First-principles data

| Crystal | Symmetry | System | lab value | Theory | Ionization potential [eV] |
|---|---|---|---|---|---|
| CuAlTeS | Cc | (010) surface | - | r2SCAN meta-GGA | 5.37 |
| antifluorite lithium telluride | Fm3̄m, cubic | (111)-oriented surface | - | r2SCAN meta-GGA | 4.72 |
| LiAlTiO4 | Imma | (110) surface | - | r2SCAN meta-GGA | 6.48 |
| wulfenite (lead molybdate) | - | (101)-oriented surface | - | r2SCAN meta-GGA | 6.19 |
| tetragonal Bi₂Sr₂Ba₂O | I4/mmm, tetragonal | (001)-oriented surface | - | r2SCAN+rVV10 | 2.94 |
| CdAl2O(BO3)2 | R32 | (10-14) surface | - | r2SCAN meta-GGA | 7.59 |
| hexagonal Li3P | P63/mmc | (0001) surface | - | r2SCAN meta-GGA | 3.07 |
| rhombohedral MoY₃O₆ | R3̄, rhombohedral | (213̄4)-oriented surface | - | r2SCAN+U | 3.24 |
| monoclinic Bi₃Se₂S₂ | C2/m, monoclinic | (110)-oriented surface | - | r2SCAN+rVV10 | 4.77 |
| chalcopyrite SnMgAs₂ | - | (110)-oriented surface | - | r2SCAN meta-GGA | 5.43 |
| BaCa2MgSi2O8 | P-3 | (0001) surface | - | r2SCAN meta-GGA | 5.77 |
| BaSi(PO4)2 | C2/m | (11-2) surface | - | r2SCAN meta-GGA | 7.50 |
| trigonal Cd₃Te₂Se | P3m1, trigonal | (112̄0)-oriented surface | - | r2SCAN+rVV10 | 5.63 |
| alpha-manganese molybdate | - | (110)-oriented surface | - | r2SCAN+U | 5.93 |
| zinc-blende GaN | F-43m | (110) surface | GaN (P63mc): ionisation energy 7.5 eV (p-type; sum of electron affinity and band gap) | r2SCAN meta-GGA | 5.92 |
| ZnBeO2 | I-42d | (102) surface | - | r2SCAN meta-GGA | 6.64 |
| tetragonal Mg₂TeSe | P4̄m2, tetragonal | (112)-oriented surface | - | r2SCAN meta-GGA | 6.12 |
| rhombohedral Ca₃TeO₆ (calcium orthotellurate) | R3̄, rhombohedral | (011̄2)-oriented surface | - | r2SCAN meta-GGA | 4.81 |
| Sr2ZnMoO6 | I4/m | (100) surface | - | r2SCAN meta-GGA | 5.90 |
| CsHSeO4 | P21/c | (100) surface | - | r2SCAN meta-GGA | 7.66 |
| hexagonal AsF₅ (arsenic pentafluoride) | P6₃/mmc, hexagonal | (101̄0)-oriented surface | - | r2SCAN+rVV10 | 10.56 |
| triclinic Hf₃Lu₄O₁₂ | P1̄, triclinic | (112)-oriented surface | - | r2SCAN meta-GGA | 6.30 |
| NaFeAlH6 | P312 | (0001) surface, no spin | - | r2SCAN meta-GGA | 2.47 |
| orthorhombic distrontium silicide | - | (001)-oriented surface | - | r2SCAN meta-GGA | 2.47 |
| trigonal Ge₃Te₂S | P3̄m1, trigonal | (101̄2)-oriented surface | - | r2SCAN+rVV10 | 4.37 |
| Ca5Al6O14 | Cmc21 | (110) surface | - | r2SCAN meta-GGA | 5.82 |
| monoclinic Na₃SbO₄ (sodium orthoantimonate) | P2/c, monoclinic | (101̄)-oriented surface | - | r2SCAN meta-GGA | 5.38 |
| Bi2SnSe4 | R-3m | (0001) surface | - | r2SCAN+rVV10 | 5.84 |
| Ba2H3I | P-3m1 | (10-11) surface | - | r2SCAN+rVV10 | 4.51 |
| tetragonal BeZn₄S₅ | I4̄, tetragonal | (120)-oriented surface | - | r2SCAN meta-GGA | 6.41 |
| orthorhombic Mg(NH₃)₂Cl₂ (magnesium chloride diammoniate) | Imma, orthorhombic | (011)-oriented surface | - | r2SCAN+rVV10 | 6.44 |
| trigonal AlGeTe₃ | P3̄1m, trigonal | (0001)-oriented surface | - | r2SCAN+rVV10 | 5.56 |